crystal, space group, system, functional, net magnetization [μB/atom]
V₂HfCN₂, I4/mmm, lattice parameters set to Zr₂HfCN₂ values, GGA-PBE, 0.5